clean C54 TiSi2(001) surface, O atom (bonded to H and O, and to Ti of the surface) of intact adsorbed H2O2, coverage 0.64 per nm² | RPBE ΔSCF on r²SCAN+rVV10 geometries (remark: its lab check passed, but had no case like this; the thin slab distorts; the surface is metastable, as it has a lower form; at best metastable, as a reacted form is lower) | Fermi-referenced O 1s XPS binding energy calibrated to a single measured peak: 533.04 eV
unsupported (110) nanosheet comprising 8 cationic layers of orthorhombic Pca21-HfO2, polar axis c, with 1 HCl taken up on each face per 36 Å² cell | r²SCAN+rVV10 (remark: not checked against measurements; sensitive to the arrangement of H; the k-mesh can miss a band edge) | ionization energy averaged over both surfaces: 7.88 eV | EA (average of both surfaces): 3.11 eV | calculated band-gap energy (counting any surface states): 4.77 eV
free-standing porous graphene (one hexagon of six atoms removed, all 6 edge atoms singly H-terminated) with one CO molecule on it, at the transition state for passing through | r²SCAN+rVV10 | O-C bond length in the molecule: 1.142 Å | pore expansion (mean in-plane displacement of the nearest atoms away from the guest): 0.08 Å | max. atomic displacement (sheet): 1.14 Å | distortion energy of the sheet: 0.59 eV | total magnetic moment: 0.00 μB
SiH2(NEt2)2 adsorbed on hydroxylated rutile SnO2(110), with 4.7 terminal OH and 4.7 bridging OH per nm², coverage 0.58 per nm², intact | r²SCAN+rVV10 (remark: the gap nearly closes, so it's sensitive to the cell and method; at best metastable, as a reacted form is lower in r2SCAN+rVV10) | surface distortion energy: 0.14 eV | adsorbate contribution to the deformation energy: 0.22 eV | interaction energy (E_int) of the distorted fragments, adsorbate and surface: -1.23 eV | nonlocal correlation contribution to the adsorption energy (dispersion): -0.67 eV
Si(001)/Si4O5N2 interface, Si dangling bond (backed by three Si, a model of the Pb1 centre) near the interface, 1.0 Å into the Si from interface 2, total charge +1, reaction: Si-H → bare Si + H in a nearby bond | HISS (remark: one path at one site in one model; the same calculation in HSE06 missed its lab check) | energy of the transition state relative to the neutral passivated site alone and a hole at the valence edge of Si: 2.09 eV
Cu interstitial in a-TiSi2O6, charge +2, Fermi level at mid-gap, mean over cells' lowest sites | PBEsol on r²SCAN geometries (remark: not checked against measurements; a learned potential made the glass) | dissolution energy relative to bulk Cu: 1.85 eV | solution energy relative to a free copper atom: -2.23 eV
CoCp2 adsorbed on Al/Co-terminated CoAl(110) | r²SCAN+rVV10//rev-vdW-DF2 (remark: the same calculation in rev-vdW-DF2 missed its lab check; the program warned about an electronic state; the slab's lower magnetic state isn't used) | energy of adsorption (negative = exothermic): -1.47 eV | formation energy (reference species: Co(s), CH4(g), H2(g)): 12.34 eV
an adlayer of CH3 on Hf/N-terminated HfN(100), 1.03 nm² cell | optB88-vdW//rev-vdW-DF2 (remark: not checked against measurements) | adsorption energy per adsorbate averaged over the adlayer, 1.0 per square nanometre, negative if bound: -2.55 eV | adsorption energy per adsorbate averaged over the adlayer, 2.9 per square nanometre, negative if bound: -2.56 eV | adsorption energy per adsorbate averaged over the adlayer, 4.9 per square nanometre, negative if bound: -2.57 eV | adsorption energy per adsorbate averaged over the adlayer, 5.8 per square nanometre, negative if bound: -2.50 eV | adsorption energy per adsorbate averaged over the adlayer, 7.8 per square nanometre, negative if bound: -2.39 eV | adsorption energy per adsorbate averaged over the adlayer, 8.8 per square nanometre, negative if bound: -2.32 eV